compound, case, method, remark, initial-state O 1s core-level binding energy shift relative to the O average in the defect-free film [eV], change in the atom's initial-state O 1s binding energy on introducing the defect [eV]
amorphous In-Ga-Zn oxide (In:Ga:Zn = 3:1:1), "O atom (bonded to 3 In and 1 Zn; 2.91 Å from the defect) at an O vacancy holding one H (charge -1; as H on metal; the missing O was bonded to 2 In and 2 Zn; nearest metals Zn at 1.9 Å, In at 2.2 Å, In at 2.3 Å, Zn at 2.3 Å and Zn at 3.0 Å)", r2SCAN meta-GGA, "not checked against measurements; a learned potential made the glass; it may ionize in a larger cell; metals trap two of the electrons, and in HSE06 such forms are almost never as stable as charge +1; without the cell's charged background, about 0.2 eV higher per unit of positive charge; with the core hole its sign may differ", 0.15, 0.03
amorphous 3:2:1 indium-gallium-zinc oxide, "O atom (bonded to 2 In and 1 Ga; 3.42 Å from the defect) at interstitial H (charge -1; as a hydroxyl; nearest metals Ga at 2.4 Å, In at 2.8 Å, In at 3.0 Å, In at 3.2 Å and Ga at 3.2 Å)", r2SCAN meta-GGA, "not checked against measurements; a learned potential made the glass; it may ionize in a larger cell; metals trap two of the electrons, and in HSE06 such forms are almost never as stable as charge +1; includes a lasting rearrangement of the glass; without the cell's charged background, about 0.2 eV higher per unit of positive charge; with the core hole its sign may differ", -0.27, 0.01
a-InGaZnO4, "O atom (neighbours Zn at 1.88 Å (which has 4 O), Ga at 1.89 Å (5 O), Ga at 1.96 Å (5 O); 2.8 Å from the defect) at interstitial H (charge -1; as H on metal; nearest metals Zn at 1.6 Å, In at 1.9 Å, Zn at 2.5 Å, Ga at 3.5 Å and Ga at 3.5 Å)", r2SCAN meta-GGA, "not checked against measurements; a learned potential made the glass; usually not the lowest form at this charge; without the cell's charged background, about 0.2 eV higher per unit of positive charge; with the core hole its sign may differ", -0.61, -0.83
a-In-Ga-O (cation ratio In:Ga = 1:5), "O atom (bonded to 3 Ga; to 1 In and 3 Ga without the defect; 2.74 Å from the defect) at an O vacancy (charge +2; the missing O was bonded to 3 Ga; nearest metals Ga at 2.1 Å, Ga at 2.4 Å, Ga at 3.0 Å, Ga at 3.1 Å and Ga at 3.6 Å)", r2SCAN meta-GGA, "not checked against measurements; a learned potential made the glass; includes a lasting rearrangement of the glass; without the cell's charged background, about 0.2 eV higher per unit of positive charge; with the core hole its sign may differ", 0.36, -0.05
a-Ga-Zn-O (cation ratio Ga:Zn = 1:2), "O atom (bonded to 1 Ga and 3 Zn; 2.93 Å from the defect) at an O vacancy (charge 0; the missing O was bonded to 4 Zn; nearest metals Zn at 1.7 Å, Zn at 1.8 Å, Zn at 2.0 Å, Zn at 3.1 Å and Zn at 3.3 Å)", r2SCAN meta-GGA, not checked against measurements; a learned potential made the glass; with the core hole its sign may differ, 0.42, -0.24
a-Ga-Zn-O (cation ratio Ga:Zn = 5:1), "O atom (bonded to 1 Ga and 2 Zn; 3.28 Å from the defect) at an O vacancy holding one H (charge +1; as H on metal; the missing O was bonded to 3 Ga and 1 Zn; nearest metals Ga at 1.7 Å, Ga at 2.1 Å, Ga at 2.3 Å, Zn at 2.8 Å and Ga at 3.5 Å)", r2SCAN meta-GGA, "not checked against measurements; a learned potential made the glass; without the cell's charged background, about 0.2 eV higher per unit of positive charge; with the core hole its sign may differ", 0.10, 0.49
amorphous 2:1:3 indium-gallium-zinc oxide, "O atom (bonded to 1 In, 1 Ga and 1 Zn; 3.81 Å from the defect) at an O vacancy (charge 0; the missing O was bonded to 3 In and 1 Zn; nearest metals Zn at 1.9 Å, In at 1.9 Å, In at 2.1 Å, In at 2.3 Å and Ga at 3.3 Å)", r2SCAN meta-GGA, not checked against measurements; a learned potential made the glass; with the core hole its sign may differ, -0.13, -0.08
a-Ga-Zn-O (cation ratio Ga:Zn = 1:1), "O atom (bonded to 2 Ga and 1 Zn; 2.86 Å from the defect) at interstitial H (charge +1; as a hydroxyl; nearest metals Ga at 2.4 Å, Zn at 2.4 Å, Ga at 3.0 Å, Zn at 3.1 Å and Zn at 3.5 Å)", r2SCAN meta-GGA, "not checked against measurements; a learned potential made the glass; without the cell's charged background, about 0.2 eV higher per unit of positive charge; with the core hole its sign may differ", 0.22, 0.07
a-In-Ga-O (cation ratio In:Ga = 1:1), "O atom (bonded to 2 In and 1 Ga; 3.40 Å from the defect) at interstitial H (charge -1; as H on metal; nearest metals Ga at 1.5 Å, In at 2.3 Å, Ga at 3.2 Å, In at 3.3 Å and Ga at 3.3 Å)", r2SCAN meta-GGA, "not checked against measurements; a learned potential made the glass; usually not the lowest form at this charge; without the cell's charged background, about 0.2 eV higher per unit of positive charge; with the core hole its sign may differ", -0.41, -0.08
a-In-Zn-O (cation ratio In:Zn = 1:2), "O atom (bonded to 1 In and 2 Zn; to 1 In and 3 Zn without the defect; 3.88 Å from the defect) at interstitial H (charge +1; as a hydroxyl; nearest metals Zn at 2.4 Å, Zn at 2.5 Å, Zn at 2.5 Å, In at 2.6 Å and Zn at 2.6 Å)", r2SCAN meta-GGA, "not checked against measurements; a learned potential made the glass; without the cell's charged background, about 0.2 eV higher per unit of positive charge; with the core hole its sign may differ", -0.80, 0.05
a-In-Ga-O (cation ratio In:Ga = 2:1), "O atom (neighbours Ga at 1.99 Å (which has 6 O), In at 2.22 Å (4 O), In at 2.23 Å (6 O), In at 2.36 Å (4 O); 2.64 Å from the defect) at interstitial H (charge -1; as H on metal; nearest metals In at 1.8 Å, In at 2.0 Å, Ga at 2.4 Å, Ga at 3.3 Å and Ga at 3.6 Å)", r2SCAN meta-GGA, "not checked against measurements; a learned potential made the glass; usually not the lowest form at this charge; without the cell's charged background, about 0.2 eV higher per unit of positive charge; with the core hole its sign may differ", -0.69, -0.84
amorphous 1:4:1 indium-gallium-zinc oxide, "O atom (bonded to 1 In and 3 Ga; 2.36 Å from the defect) at an O vacancy (charge 0; the missing O was bonded to 1 In, 1 Ga and 2 Zn; nearest metals Zn at 1.7 Å, In at 1.7 Å, Zn at 1.8 Å, Ga at 2.4 Å and Ga at 3.6 Å)", r2SCAN meta-GGA, not checked against measurements; a learned potential made the glass; with the core hole its sign may differ, 0.04, 0.12
a-Ga2O3, "O atom (bonded to 3 Ga; 2.66 Å from the defect) at an O vacancy holding one H (charge -1; as H on metal; the missing O was bonded to 3 Ga; nearest metals Ga at 1.7 Å, Ga at 1.9 Å, Ga at 2.1 Å, Ga at 3.1 Å and Ga at 3.3 Å)", r2SCAN meta-GGA, "not checked against measurements; a learned potential made the glass; metals trap two of the electrons; includes a lasting rearrangement of the glass; without the cell's charged background, about 0.2 eV higher per unit of positive charge; with the core hole its sign may differ", -0.12, 0.12
a-In2O3, "O atom (bonded to 4 In; 3.80 Å from the defect) at an O vacancy (charge 0; the missing O was bonded to 3 In; nearest metals In at 1.9 Å, In at 2.0 Å, In at 2.3 Å, In at 2.5 Å and In at 3.4 Å)", r2SCAN meta-GGA, not checked against measurements; a learned potential made the glass; it may ionize in a larger cell; includes a lasting rearrangement of the glass; with the core hole its sign may differ, 0.14, -0.08
amorphous 1:2:1 indium-gallium-zinc oxide, "O atom (bonded to 2 In, 1 Ga and 1 Zn; to 2 In and 1 Ga without the defect; 3.25 Å from the defect) at interstitial H (charge +1; as a hydroxyl; nearest metals Ga at 2.5 Å, Zn at 2.5 Å, Zn at 2.6 Å, In at 2.8 Å and Ga at 3.0 Å)", r2SCAN meta-GGA, "not checked against measurements; a learned potential made the glass; without the cell's charged background, about 0.2 eV higher per unit of positive charge; with the core hole its sign may differ", 1.09, 0.60
amorphous In-Ga-Zn oxide (In:Ga:Zn = 4:1:1), "O atom (of a hydroxyl; neighbours Ga at 1.91 Å (which has 4 O), In at 2.28 Å (5 O), In at 2.61 Å (6 O); H at 0.970 Å; 0.97 Å from the defect) at interstitial H (charge -1; as a hydroxyl; nearest metals Ga at 2.4 Å, In at 2.7 Å, In at 2.7 Å, In at 2.9 Å and In at 3.1 Å)", r2SCAN meta-GGA, "not checked against measurements; a learned potential made the glass; metals trap two of the electrons, and in HSE06 such forms are almost never as stable as charge +1; includes a lasting rearrangement of the glass; without the cell's charged background, about 0.2 eV higher per unit of positive charge; with the core hole its sign may differ", 1.82, 1.33